First-principles data

Q: What does HSE06 on r²SCAN+rVV10 geometries give for a stack of MoSe2, WSe2 and WSe2 (bottom to top) in AbA BaB AcA stacking (sites lettered from the bottom, anions in capitals, strained to a common lattice) (remark: not checked against measurements)?
A: The fraction of the CBM state localized on layer 2 from the bottom is 0.00 % and the fraction of the CBM state localized on layer 3 from the bottom is 0.00 %.